- Sb2OS2 (C2/m): r²SCAN+D4 harmonic average of the effective mass of holes over crystal directions 1.441 m_0
- As2S3 (P-1), +1.5% uniaxial strain along [010], other dimensions held: rev-vdW-DF2 harmonic average of the effective mass of holes over crystal directions 1.313 m_0, energy difference ΔE with respect to the unstrained lattice 0.337 meV/atom, uniaxial normal stress (compression negative) 0.372 GPa
- Rb2GeBr2I2 (I4/mmm): AM05 harmonic average of the effective mass of holes over crystal directions 0.172 m_0
- C$_{12}$H$_{14}$Cl$_2$N$_2$O$_8$ (P$\bar{1}$): DFT (LDA) (remark: doubtful) harmonic average of the effective mass of holes over crystal directions 5.787 m_0
- C6H14Se5 (C2), at 3 GPa: rVV10 (remark: doubtful) harmonic average of the effective mass of holes over crystal directions 0.930 m_0
- C$_6$H$_4$F$_8$N$_2$O$_6$ (P$\bar{1}$), P = 0.5 GPa: DFT (LDA) (remark: doubtful) harmonic average of the effective mass of holes over crystal directions 7.891 m_0
- InTaO4 (Cmcm): optB88-vdW harmonic average of the effective mass of holes over crystal directions 1.583 m_0
- K2Ga2As3 (P21/c), +0.75% uniaxial strain along [100]: DFT (LDA) harmonic average of the effective mass of holes over crystal directions 0.340 m_0